Calculated properties

B2 ZrRu (space group Pm-3m) | r²SCAN | B_0 193 GPa
CaRh4As3 (space group P4/mmm) | r²SCAN | B_0 133 GPa
RhZn (space group Pm-3m) | r²SCAN | B_0 196 GPa
InSnTe2 (space group R-3m) | r²SCAN+rVV10 | B_0 48 GPa
La2CoPtN (space group P4/mmm) | r²SCAN | B_0 111 GPa
HfCoAl5 (space group P4/mmm) | r²SCAN | B_0 124 GPa
HfNiGe (space group F-43m) | r²SCAN | B_0 157 GPa
CaNiRhGa2 (space group I-4m2) | r²SCAN | B_0 94 GPa
La2Rh4GaSn3 (space group P-4m2) | r²SCAN | B_0 120 GPa
ordered Sr0.5Ca0.5CuSb (space group P-3m1) | r²SCAN | B_0 56 GPa
η-Zr4Cu2O | r²SCAN | B_0 144 GPa
Cs2LiLa(BO3)2 (space group Pbcm) | r²SCAN | B_0 55 GPa
AgAlSeS (space group I212121) | r²SCAN | B_0 63 GPa
YIr6Ge4 (space group P-6m2) | r²SCAN | B_0 234 GPa
TaMo3Fe8 (space group P3m1) | r²SCAN | B_0 204 GPa
Mg11Ir2 (space group I-43m) | r²SCAN | B_0 63 GPa